Computed values

Calculations on a parallel bilayer of CdI2-type ZnBr2 on PtSe2 sliding from AbC AbC to AbC BcA stacking (stacking written from the bottom layer up, anion sites capitalized, lattice mismatch fully accommodated by strain) with r2SCAN+rVV10 (remark: not checked against measurements; the shear stress is rough) yield a peak interlayer shear stress (out of AbC BcA stacking) of 296 MPa.
Calculations on a bilayer of GaSe-type Ga2SSe (S-Ga-Ga-Se from the bottom) on H-MoTe2 sliding from AbA BccB to AbA CaaC stacking (sites lettered from the bottom, anions in capitals, strained to a common lattice) with r2SCAN+rVV10 (remark: not checked against measurements; the shear stress is rough) yield a peak interlayer shear stress (out of AbA BccB stacking) of 394 MPa.